Calculated properties

wurtzite AlN (P6_3mc, #186), interstitial nitrogen (N_i), in the q = -1 charge state / r²SCAN / atoms-in-molecules (AIM) charge of one nitrogen atom 0.0 Å from the defect's center -1.64 e / atoms-in-molecules (AIM) charge of one nitrogen atom 1.5 Å from the defect's center -1.61 e / atoms-in-molecules (AIM) charge of one aluminum atom 1.7 Å from the defect's center 2.38 e / mean QTAIM charge q(Al) of 3 atoms 2.0 Å from the centre of the defect 2.42 e / atoms-in-molecules (AIM) charge of one nitrogen atom 2.4 Å from the defect's center -2.37 e / mean QTAIM charge q(N) of 2 atoms 2.7 Å from the centre of the defect -2.39 e
amorphous Al2O3 sandwiched between Mo(110) electrodes with 6.2 additional O atoms/nm², Mo atom (bonded to 9 Mo at 2.59 to 3.14 Å; in the electrode's outer plane) in a stack / PBEsol ΔSCF on r2SCAN geometries (remark: atoms' shifts narrowly missed their lab check; one small model of the interface; the stack has a lower, rebuilt form) / molybdenum 3d5/2 photoelectron binding energy Eb below the Fermi level, calibrated to one experimental reference line 227.89 eV / Mo 3d BE shift vs. the electrode-interior average -0.24 eV / initial-state Mo 3d binding-energy shift with respect to the average line position in the electrode interior -0.12 eV / Mo 3d BE shift due to final-state effects, relative to the mean BE inside the electrode -0.12 eV
alpha-quartz SiO2 (P3221), F on O's site next to a vacancy of Si, charge 0, spin 1/2, about C1 symmetry, nucleus: O with 2 Si at 1.61 to 1.62 Å, 2.52 Å from the atom with the most spin / r2SCAN on HSE06 geometries / e²qQ/h for ¹⁷O -4.75 MHz / spin density integrated over the atom's Voronoi cell 0.065 electrons
gas-phase reaction AlCpI2 → AlCp + I2 / transition-state theory on ωB97M(2)//PBE0-D3(BJ) with Lindemann falloff (remark: the same calculation in ωB97M-V missed its lab check on main-group rates; the saddle lies below the separated products; the program warned about an electronic state; a bond opens before this saddle, over an unknown barrier) / log k upper limit (base 10, k in s⁻¹) at 300 °C and 100 Pa N2 -13.5
gas-phase reaction MoOF4 + Si(NH2)(OSiH3)3 → MoO(NH2)F3 + SiF(OSiH3)3, second reactant: a molecular model of an amino group on oxide; surface modeled: silicon oxynitride / transition-state theory with Eckart tunneling on ωB97M-V//ωB97X-D3(BJ) (remark: not checked against measurements; overstated, as the saddle lies below the reactants) / log10 of the fraction of collisions leading to reaction at 100 °C (high-pressure limit) -6.1 / log10 of the fraction of collisions leading to reaction at 200 °C (high-pressure limit) -6.5 / log10 of the fraction of collisions leading to reaction at 300 °C (high-pressure limit) -6.7 / log10 of the fraction of collisions leading to reaction at 400 °C (high-pressure limit) -6.8
an isolated pair of neutral S and Cl atoms, lowest electronic state found, classical scattering by the repulsive part of the potential, by centre-of-mass energy / scalar-relativistic PBE0 (remark: not checked against measurements) / σMT(E = 100 eV) 3.25 Å² / σMT(E = 300 eV) 1.84 Å² / σMT(E = 1000 eV) 0.799 Å² / σMT(E = 3000 eV) 0.342 Å²
the reaction Al(C2H5)Br* → Al(C2H5)* + Br* on Al-terminated Al3Ta(110) / harmonic transition-state theory on r2SCAN+rVV10//rev-vdW-DF2 (remark: the same calculation in rev-vdW-DF2 missed its lab check on barriers; the saddle has no imaginary mode on a rigid slab) / log10(k1/s⁻¹), forward step, T = 200 °C 8.2 / log10(k1/s⁻¹), forward step, T = 300 °C 9.0 / log10(k1/s⁻¹), forward step, T = 400 °C 9.6 / log10 of the site-normalized backward rate constant in s⁻¹ at unit coverages, 300 °C 12.7
pristine am-InGaZnO4 surface, O atom (bonded to C and Al, and to Zn of the surface) of intact adsorbed AlMe2(OiPr), coverage 0.86 × 10¹⁴ cm⁻² / r2SCAN+rVV10 (remark: one small patch, and a learned potential made the glass) / internuclear distance of the oxygen-carbon bond 1.46 Å / internuclear distance of the oxygen-aluminum bond 1.86 Å / d(O–Zn_surf) 1.96 Å / height relative to the topmost heavy atom of the surface before adsorption 0.3 Å
the gas-phase dissociative ionization e⁻ + SnMe(NMe2) → SnMe⁺ + NMe2 + 2 e⁻ / r2SCAN-D4//ωB97X-D3(BJ) (remark: not checked against measurements) / thermodynamic threshold (T = 0 K) 9.44 eV
the reaction SiH2N(CH3)2* → SiHN(CH3)2* + H* on Si-terminated C49-TiSi2(021) (axes a < c < b) / r2SCAN+rVV10//rev-vdW-DF2 (remark: the same calculation in rev-vdW-DF2 missed its lab check) / ETS − EIS, with the adsorbed reactant as initial state 0.27 eV
zinc-blende AlAs (F-43m), vacancy of As, charge -1 / r²SCAN (remark: such values missed their lab check, which had only other elements) / initial-state Al 2p core-level binding-energy shift relative to the perfect crystal, averaged over 4 atoms 2.1 Å from the defect center -0.24 eV / initial-state Al 2p core-level binding-energy shift relative to the perfect crystal, averaged over 4 atoms 4.8 Å from the defect center -0.39 eV
Al2O3(0001) (α phase, clean surface), surface O atom (bonded to 2 Al, and to Si of the adsorbate; 0.3 Å above the adsorbate-free surface's top heavy atom) beside reacted SiH3(NEt2) (split into C4H12NSi (on Al and O) and H (on Al)), coverage 0.73 × 10¹⁴ cm⁻² / PBEsol ΔSCF on r2SCAN+rVV10 geometries (remark: its lab check passed, but had no case like this; other products may be lower) / O 1s binding energy (referenced to the vacuum level of the adsorbate-free surface, calibrated to one measured line) 536.95 eV / O 1s BE shift from the substrate signal 1.48 eV
cassiterite (O2Sn), tantalum atom occupying a tin lattice site (Ta_Sn), 1×10²⁰ cm⁻³ of defects in the +1 charge state, neglecting phonon-carrier scattering / r2SCAN + T-matrix and Boltzmann transport (remark: this method missed its lab check on dopants that give free carriers; the defect's scattering is probably a little low) / κL (⊥ c, 300 K) 32.3 W m-1 K-1 / lattice thermal conductivity along the c axis at 300 K 46.8 W m-1 K-1
c-Si, tantalum in an interstitial position (Ta_i), lowest-energy structure taken separately for each charge / HSE06 (remark: the spin is unsure) / thermodynamic transition level ε(+2/+1) relative to the valence band maximum at a hydrostatic volumetric strain of -1.5% 0.242 eV / thermodynamic transition level ε(+2/+1) relative to the valence band maximum at a hydrostatic volumetric strain of +1.5% 0.288 eV / thermodynamic transition level +2/+1 above the valence band edge for -2% biaxial strain on (001), in the most stable defect orientation 0.108 eV / thermodynamic transition level +2/+1 above the valence band edge for +2% biaxial strain on (001), in the most stable defect orientation 0.113 eV / Fermi level above EV at which the stable charge state changes between +2 and +1, for the lowest-energy defect orientation at -1% strain under uniaxial stress along [110] 0.180 eV / Fermi level above EV at which the stable charge state changes between +2 and +1, for the lowest-energy defect orientation at +1% strain under uniaxial stress along [110] 0.231 eV
hydrogen–carbon neutral-atom pair in isolation, lowest electronic state found, head-on collision, vs. center-of-mass energy / scalar-relativistic MP2 (remark: not checked against measurements) / r_min at 1000 eV 0.0628 Å
vacuum-separated ZrO2 (101) slab containing 8 cation planes and constructed from the non-centrosymmetric orthorhombic structure (space group Pca2_1), clean slab at -3% equibiaxial strain, polar axis along [001], surfaces named for the initial (as-cut) polarization direction / r2SCAN+rVV10 (remark: not checked against measurements; the film left that phase as it relaxed, and what it became depends on the search) / average M–O_2c bond length on the negative polar face 2.05 Å / Bader charge averaged over O atoms bound to 2 cations on the face with negative polarization charge -1.24 e / average M–O_3c bond length on the negative polar face 2.15 Å / Bader charge averaged over O atoms bound to 3 cations on the face with negative polarization charge -1.30 e
a-In–Ga–Zn–O with cation ratio In:Ga:Zn = 1:1:2, Zn atom (bonded to 4 O at 1.90 to 2.24 Å), defect-free, melt-quenched sample 1 / HSE06 on r2SCAN geometries (remark: such values missed their lab check; a learned potential made the glass) / ⁶⁷Zn C_Q 32.4 MHz
fluorite-type Ga2Pt, Fuchs–Sondheimer p = 0, no grain-boundary scattering, averaged over orientations / PBEsol + a Boltzmann size-effect model (remark: not checked against measurements; its bulk resistivity comes from a calculation that missed its lab check) / film resistivity ρ at t = 5 nm, T = 295 K 18.7 μΩ·cm / film resistivity ρ at t = 10 nm, T = 295 K 14.8 μΩ·cm / film resistivity ρ at t = 20 nm, T = 295 K 12.8 μΩ·cm / film resistivity ρ at t = 50 nm, T = 295 K 11.6 μΩ·cm
bare Mo(110), inhibitor layer of benzoic acid (bound by PhCOOH → C7H5O2* + ½ H2), 1.54 nm² cell / RPBE//r2SCAN+rVV10 (remark: r2SCAN+rVV10 missed its lab check on layers' densities and losses) / maximum coverage before sites run out or added molecules gain over 2.0 eV less than the first 2.0 molecules per nm²
a-In2O3, reaction In-O + H2O → In-OH + H-O of one molecule with one In-O bond, single representative site, r(In–O) = 2.15 Å, 5 O on the attacked In, 4 In on the leaving O, angles to the bond 96°/102°/110° / rev-vdW-DF2 on r2SCAN+rVV10 geometries (remark: the same calculation in r2SCAN+rVV10 missed its lab check on reaction energies; a learned potential made the glass; other bonds change too; the search is unsure in glasses with a metal; the molecule falls apart with no barrier; the attacked bond doesn't fully break; counted from a lower form of the glass) / E(product) − E(empty glass) − E(free molecule) 0.98 eV
Al-doped HfO2/SiO2 gate stack on Si(001), Hf atom (bonded to 8 O at 2.07 to 2.50 Å; 4.8 Å into the amorphous HfO2 from the SiO2/HfO2 interface nearest the channel's lower face) in a stack / HSE06 ΔSCF (remark: atoms' shifts narrowly missed their lab check; one small model of the interface; a final state kept from drawing electrons into an empty level; the frozen core made Hf's shifts 21% too large in test molecules) / Hf 4f binding energy shift relative to the average inside the amorphous HfO2 0.20 eV
amorphous Ga-Zn oxide (Ga:Zn = 1:5), O atom (bonded to 4 Zn; 2.70 Å from the defect) at an O vacancy holding two H (charge 0; as two H on metals; the missing O was bonded to 4 Zn; nearest metals Zn at 1.7 Å, Zn at 1.8 Å, Zn at 2.8 Å, Zn at 2.9 Å and Zn at 3.7 Å) / r²SCAN (remark: not checked against measurements; a learned potential made the glass; with the core hole its sign may differ) / O 1s XPS binding energy shift (initial-state approximation) referenced to the mean of all O sites in the defect-free film -0.10 eV / O 1s binding energy shift in the initial-state approximation, relative to the same atom without the defect -0.44 eV
Ni3AuSi6 (R-3m), r2SCAN structure / r2SCAN + SOC + Boltzmann transport with a constant mean free path (remark: the same calculation in r2SCAN missed its lab check; so anisotropic that a polycrystal's value can lie far from the mean) / nH(295 K) from the magnitude of the mean Hall coefficient 2.66 ×10²² cm⁻³ / μH/λ at 295 K (mean free path λ in nm) 1.31 cm²/Vs
cleavage of surface-bound AlH into adsorbed Al and H atoms on the Al-terminated (110) facet of Al3Ti / r2SCAN+rVV10//rev-vdW-DF2 (remark: this method puts whole depositions too far uphill) / energy of reaction with all species adsorbed separately 0.06 eV